| Compound | Space group | Case | Method | Remark | Result |
|---|---|---|---|---|---|
| beta-silicon nitride | - | Si_{N}-V_{N} associate, at N sites with 3 Si neighbors (average 1.73 Å) and 3 Si neighbors (average 1.74 Å), spin moment 0 μB in the +2 charge state and 1 μB in the +1 charge state, with the +2 charge state in a metastable structure | HISS | such values missed their lab check | relaxation energy (charge +2, from the geometry of charge +1) 1.10 eV; Huang Rhys factor (charge +2, from the geometry of charge +1) 25; effective phonon energy (charge +2, along the +2/+1 configuration coordinate) 39 meV; relaxation energy (charge +1, from the geometry of charge +2) 1.20 eV; Huang Rhys factor (charge +1, from the geometry of charge +2) 24; effective phonon energy (charge +1, along the +2/+1 configuration coordinate) 45 meV |
| molecular H2 at an interstitial site in a-Ga-Zn-O (Ga:Zn atomic ratio 1:2) | - | averaged over sites neighbouring voids | HSE06 (relaxed in HSE06) + transition-state theory with r2SCAN prefactors | a learned potential made the glass; not checked against measurements | log10 of the lowest-barrier hop's rate per second (charge 0, from H2 to one H on metal and a hydroxyl, at 100 °C) 5.9; log10 of the lowest-barrier hop's rate per second (charge 0, from H2 to one H on metal and a hydroxyl, at 250 °C) 7.5; log10 of the lowest-barrier hop's rate per second (charge 0, from H2 to one H on metal and a hydroxyl, at 400 °C) 8.3 |
| AgSbTe2 | R-3m | r2SCAN structure | r2SCAN + Boltzmann transport with a constant mean free path | not checked against measurements; without dispersion, so weakly bound layers or chains may lie too far apart; the lattice has imaginary phonons at 295 K in one or more functionals | transverse orbital magnetoresistance Δρ/ρ (averaged over three axes, with field times mean free path at 100 T nm) 4.0 %; transverse orbital magnetoresistance Δρ/ρ (averaged over three axes, with field times mean free path at 1000 T nm) 200 %; longitudinal orbital magnetoresistance Δρ/ρ (averaged over three axes, with field times mean free path at 100 T nm) 1.9 %; longitudinal orbital magnetoresistance Δρ/ρ (averaged over three axes, with field times mean free path at 1000 T nm) 42 % |
| MoO3(010) (α phase, bare surface) | - | ligand transfer O* + MoF6 → O-MoF5* + F*, which hands F to a top Mo atom (originally bonded to 6 O), A = 1.29 nm² per surface cell | r2SCAN+rVV10 | not checked against measurements; the slab may be too thin | adsorption energy before reaction (negative if bound) -0.40 eV; reaction energy (from the separated reactants to the product) 0.22 eV |
| amorphous InGaZnO4 (cooled at 270 K/ps) | - | O atom (bonded to 2 In and 1 Ga; 3.07 Å from the defect) at interstitial H (charge +1; as a hydroxyl; nearest metals Zn at 2.6 Å, In at 2.6 Å, In at 2.7 Å, Ga at 3.4 Å and Ga at 3.4 Å) | LAK on r2SCAN geometries | such values missed their lab check; a learned potential made the glass | quadrupole coupling C_Q of ¹⁷O 5.09 MHz |
| InCl3 on the unpassivated (111) face of bixbyite-phase In2O3 | - | non-dissociative adsorption, θ = 0.56 nm⁻² | r2SCAN+rVV10 | - | deformation energy of the surface 0.43 eV; deformation energy of the adsorbate 0.70 eV; interaction energy of the deformed adsorbate and surface -3.92 eV; nonlocal dispersion term of the adsorption energy -0.40 eV; zero-point energy change on adsorption 0.02 eV; highest harmonic wavenumber of the adsorbate 384 cm-1 |
| Zr | P63/mmc | O migration by the interstitial mechanism, at the highest saddle for diffusion in three dimensions, O next to 3 Zr | r2SCAN | - | vibrational energy ħω of O in the fixed host (lower of two modes across the path) 61 meV; vibrational energy ħω of O in the fixed host (higher of two modes across the path) 67 meV |
| clean (100)-oriented TiN surface | - | surface Ti atom (bonded to 5 N, and to N of the adsorbate; 0.1 Å below the adsorbate-free surface's top heavy atom; one of 2 alike) beside reacted NF3 (split into N (on N and Ti) and 3 × F (on Ti)), adsorbate coverage of 0.86 per nm² | r2SCAN ΔSCF on r2SCAN+rVV10 geometries | its lab check passed, but had no case like this; its calibration, in a metal, may not carry over; other products may be lower | core-level Ti 2p3/2 binding energy (from the Fermi level, calibrated to one measured line) 454.89 eV |